First-principles data

Compound, Space group, Method, Result
tetragonal Ti₂VAlC, P4/mmm, DFT-r2SCAN, "electrons per atom (filled shells, C 2p) 3.4; band centre from the Fermi level (filled shells, C 2p) -3.96 eV"
Na3MnPu3S8, R-3m, DFT-HSE06, calculated band gap 0.35 eV